{"compound": "alpha-cristobalite SiO₂ (101) surface carrying 4.9 × 10¹⁴ single silanols/cm²", "system": "band of the bend of HfH bonded to four O (one mode per cell) at the reacting site after the step O-Hf(OMe)3* → O-HfH(OMe)2* + H2C=O (earlier: Hf(OMe)4 monomer binds at O-H and loses OMe as MeOH), in-plane cell area of 1.6 nm²", "method": "rev-vdW-DF2", "remark": "such values missed their lab check in r2SCAN+rVV10; the product may have lower forms", "harmonic wavenumber [cm-1]": 622}